r2SCAN+rVV10 predicts that a freestanding (111)-oriented brookite (Pbca) TiO₂ film 4 cation layers thick (Miller indices referred to a 9.2 × 5.4 × 5.1 Å cell, 7 H₂O adsorbed per 74 Å² surface cell on each side) (remark: not checked against measurements) has an average surface M–O_2c bond length of 1.86 Å, a mean QTAIM charge of surface O with 2 nearest-neighbour cations of -1.12 e, an average surface M–O_3c bond length of 1.96 Å, a mean QTAIM charge of surface O with 3 nearest-neighbour cations of -1.18 e, an average M–OH bond length for surface OH coordinated to 1 cation of 1.92 Å and a mean Bader charge of surface μ_1-OH of -0.61 e.